the gas-phase dissociation SiMe2(OSiMe3)⁺ → SiMe(OSiMe3) + CH3⁺ by ωB97M-V//ωB97X-D3(BJ) (remark: not checked against measurements) → fragmentation energy at 0 K 6.31 eV
amorphous SiO2 on amorphous InGaZnO4, In atom (bonded to 6 O at 2.11 to 2.26 Å; 2.5 Å from the defect's centre; 6.5 Å into the amorphous InGaZnO4 from the interface) at an O vacancy with added H (charge +3; 6.3 Å into the amorphous InGaZnO4 from the interface) in a stack by r2SCAN ΔSCF on HSE06 geometries (remark: atoms' shifts narrowly missed their lab check; one small model of the interface; includes a wider rearrangement of the stack; atoms move off their sites; the passivant doesn't stay bonded at the defect) → In 3d core-level shift with respect to the mean binding energy in the interior of a-InGaZnO₄ without the defect 0.86 eV
clean (-111) face of ZrO₂ in the monoclinic phase, surface Zr atom (bonded to 8 O; 4.6 Å below the adsorbate-free surface's top heavy atom; one of 2 alike) beside reacted F2 (split into 2 × F (on Zr)), coverage 0.75 per nm² by r2SCAN ΔSCF on r2SCAN+rVV10 geometries (remark: its lab check passed, but had no case like this; other products may be lower; less sure for a transition metal in a compound) → Zr 3d5/2 relative binding energy (substrate line set to zero) -0.10 eV, initial-state Zr 3d5/2 chemical shift referenced to the substrate signal -0.07 eV, relaxation contribution to the Zr 3d5/2 chemical shift with respect to the substrate peak -0.03 eV
Cl interstitial in 1:3:2 (In:Ga:Zn) amorphous In-Ga-Zn oxide, charge -1, as a chloride ion, with Cl bonded to Ga at 2.40 Å, Zn at 2.68 Å by r²SCAN (remark: a learned potential made the glass) → highest local vibrational mode frequency of the defect (harmonic, frozen host) 276 cm^-1, net Bader charge of that chlorine atom -0.71 e
YAl3N4 (Cm), La on Y's site, an ordered alloy, with the pure elements as reservoirs by r2SCAN with HSE06 band edges (remark: not checked against measurements) → defect formation enthalpy with the Fermi energy at midgap 1.81 eV, most stable charge state with the Fermi level at midgap 0.00 e
Σ25 (430)[001] symmetric tilt grain boundary in fcc Au by r²SCAN (remark: this method missed its lab check; may depend on the cell's size) → EGB 0.291 J/m², excess volume per area, ΔV/A 0.26 Å
low-density amorphous InGaZnO₄ (5.24 g/cm³), In atom (neighbours O at 2.08, 2.10, 2.14, 2.20, 2.46 and 2.61 Å; nearest metal Ga at 3.03 Å; 4.34 Å from the defect) at an O vacancy (charge +1; the missing O was bonded to 2 In and 1 Zn; nearest metals Zn at 1.9 Å, In at 2.3 Å, In at 2.5 Å, Ga at 3.1 Å and Ga at 3.8 Å) by LAK on r2SCAN geometries (remark: not checked against measurements; a learned potential made the glass; the isotropic part lacks core polarization; this form is never the stable one in HSE06) → isotropic hyperfine constant A_iso of ¹¹⁵In 131 MHz, principal value of A(¹¹⁵In) with the smallest magnitude 126 MHz, ¹¹⁵In hyperfine coupling tensor principal component (intermediate in magnitude) 127 MHz, A_max(¹¹⁵In) (hyperfine principal value of largest magnitude) 139 MHz
amorphous In-Ga-Zn oxide (In:Ga:Zn = 5:1:3), O atom (bonded to 3 In and 1 Zn at 1.94 to 2.31 Å), defect-free, quenched sample 4 by r²SCAN (remark: such values missed their lab check; a learned potential made the glass) → nuclear quadrupole coupling constant C_Q of ¹⁷O 2.73 MHz, quadrupolar asymmetry 0.71
t-phase (P42/nmc) ZrO₂ with an uncompensated O-vacancy concentration of 1.56% of O sites, clamped to the polar phase's (001) plane at -2% biaxial strain, in its own lowest orientation, Zr32O63 cell by r2SCAN+rVV10 → average Born effective charge of Zr 5.43 e, average Born effective charge of O -2.76 e
In-Ga-Zn oxide (amorphous, 10:1:1 metal atomic ratio), O atom (bonded to 2 In, 1 Ga and 1 Zn; to 2 In and 1 Ga without the defect; 2.51 Å from the defect) at an O vacancy holding two H (charge +2; as one H on metal and a hydroxyl; the missing O was bonded to 2 In, 1 Ga and 1 Zn; nearest metals In at 2.1 Å, Zn at 2.2 Å, In at 2.2 Å, Ga at 2.4 Å and Ga at 3.7 Å) by HSE06 on r2SCAN geometries (remark: such values missed their lab check; a learned potential made the glass) → nuclear quadrupole coupling constant C_Q of ¹⁷O -3.13 MHz
pristine molybdenum (110) substrate, O atom (in Cl3MoO; bonded to Mo) of the adsorbed product of the step MoOCl4 → MoOCl3* + Cl*, coverage 0.89 per nm² by r2SCAN ΔSCF on r2SCAN+rVV10 geometries (remark: its lab check passed, but had no case like this; the product may have lower forms) → O 1s binding energy (referenced to the Fermi level, calibrated to one measured line) 529.51 eV
organosilicate glass (SiCOH) with one methyl group to three Si (modelled as Si30C10O55H30), reaction Si-CH3 + H2 → Si-H + CH4 of one molecule with one Si-CH3 bond, at one 1.84 Å bond picked as typical, with the attacked Si bonded to 3 O and 1 C, and the leaving C to 3 H and 1 Si at angles of 111°, 111° and 111° to the bond by transition-state theory on r2SCAN+rVV10 (remark: not checked against measurements; the glass is a bond-switching model; other bonds change too; no tunnelling or back reaction) → log₁₀(k0/s⁻¹) at 25 °C, with the zero-point term absorbed into the prefactor k0 10.1, log₁₀ of the elementary-step rate constant in s⁻¹ once the molecule has reached the bond, at 400 °C -12.0, log₁₀ k_eff (effective rate per bond in s⁻¹, equilibrium with 1 bar gas, 400 °C) -15.9, log₁₀(k0/s⁻¹) at 400 °C, with the zero-point term absorbed into the prefactor k0 10.2, log₁₀ of the elementary-step rate constant in s⁻¹ once the molecule has reached the bond, at 900 °C -2.7, log₁₀ k_eff (effective rate per bond in s⁻¹, equilibrium with 1 bar gas, 900 °C) -6.4